Simulation summary

When Mg$_2$(SO$_3$)(SO$_4$) (space group P-1) is calculated with r²SCAN, the Frohlich constant for electrons is 4.25, the electron polaron stabilization energy is 299 meV, the hole Fröhlich coupling constant is 11.0 and the average LO phonon energy is 65 meV.

When ZrS$_2$ (space group P6$_3$mc) is calculated with r2SCAN+rVV10 and r2SCAN, the Frohlich constant for electrons is 1.88, the electron polaron stabilization energy is 72 meV, the electron polaron effective mass is 1.4 m0, the hole Fröhlich coupling constant is 1.75, the hole polaron binding energy is 71 meV and the hole polaron effective mass is 1.4 m0.

We ran r2SCAN+rVV10 and r2SCAN on α-GeTe and found that its Frohlich constant for electrons is 0.180, its electron polaron stabilization energy is 3.4 meV, its electron polaron effective mass is 0.16 m0, its hole Fröhlich coupling constant is 0.163, its hole polaron binding energy is 3.0 meV and its hole polaron effective mass is 0.16 m0.

When Ba$_2$CuO$_2$F (space group R-3m) is calculated with r²SCAN, the Frohlich constant for electrons is 4.86, the electron polaron stabilization energy is 182 meV and the average LO phonon energy is 35 meV.